[r2SCAN] (110)-oriented Ba5Ga2Bi5 surface [C2/m], film thickness 4.5 Å: E_surf = 0.54 J m-2